{"formula": "gaseous BiH3", "case": "name: bismuth trihydride", "xc": "r2SCAN-D4//ωB97X-D3(BJ)", "remark": "not checked against measurements; the ion is at best metastable", "EA (adiabatic) [eV]": -0.22, "VDE (anion) [eV]": 0.80}